| formula | symmetry | system | method | remark | isotropic hyperfine coupling to arsenic-75 [MHz] | ⁷⁵As anisotropic HFCC (A∥ − A_iso)/2 [MHz] |
|---|---|---|---|---|---|---|
| zinc-blende GaAs | F-43m | Si on As's site next to Si on As's site, charge -1, spin 1/2, about C2v symmetry, nucleus: As with 4 Ga at 2.44 to 2.48 Å, 4.01 Å from the atom with the most spin, mean of 4 alike | r²SCAN on HSE06 geometries | probably depends on the cell's size; the isotropic part lacks core polarization; in a test radical the isotropic part was over 25% off the all-electron value | 5.23 | 6.45 |